Simulation summary

orthorhombic AuV5 in Cmmm, orthorhombic, Pd-for-Au substitution, 1/4 substitution by r²SCAN+SOC -> density of states within about 0.4 eV of the Fermi energy 0.967 states/eV per atom
cubic Fe2MnSi in Fm-3m, cubic, Pt-for-Fe substitution, 1/16 substitution by PBEsol -> density of states within about 0.4 eV of the Fermi energy 0.827 states/eV per atom, degree of spin polarisation around E_F 81.86 %, total spin moment per cell 26.01 μ_B, maximum atom-resolved spin moment 2.541 μ_B
rhombohedral Bi3La8SeTe4 in R-3m, rhombohedral, S-for-Te substitution (site 2 of 2), 1/8 substitution by HSE06 -> density of states within about 0.4 eV of the Fermi energy 0.409 states/eV per atom
hexagonal IrMgP in P-62m, hexagonal, As-for-P substitution (next to 3 Ir and 6 Mg), 5.56% As-doped by HSE06 -> density of states within about 0.4 eV of the Fermi energy 0.152 states/eV per atom
tetragonal Te4Ti5 in I4/m, tetragonal, Sb-for-Ti substitution (12-fold site), 1/15 substitution by PBEsol -> density of states within about 0.4 eV of the Fermi energy 0.775 states/eV per atom
monoclinic Ba4BiOTe in P2_1/m, monoclinic by GAM -> density of states within about 0.4 eV of the Fermi energy 0.686 states/eV per atom
hexagonal Co3GeU2 in P6_3/mmc, hexagonal by AM05 -> density of states within about 0.4 eV of the Fermi energy 1.659 states/eV per atom, maximum atom-resolved spin moment 0.001 μ_B
orthorhombic AlNiPt in Pnma, orthorhombic by PBEsol -> density of states within about 0.4 eV of the Fermi energy 0.565 states/eV per atom, formation energy referenced to the Pnma phases of Ni2Al and Pt2Al -44.10 meV/atom
tetragonal AlFe2Ti3 in P4/mmm, tetragonal by r²SCAN (remark: doubtful: a missing or small moment may come from starting with too little spin, or none) -> density of states within about 0.4 eV of the Fermi energy 0.745 states/eV per atom
orthorhombic BaMnP2Rh in F222, orthorhombic by vdW-DF3-opt2 -> density of states within about 0.4 eV of the Fermi energy 0.573 states/eV per atom
Y4Pd2Ag in R-3m, Cd substituting for Pd, 1 in 8 by HISS -> density of states within about 0.4 eV of the Fermi energy 0.591 states/eV per atom
tetragonal S4Zr5 in I4/m, tetragonal by SOGGA11 -> density of states within about 0.4 eV of the Fermi energy 0.673 states/eV per atom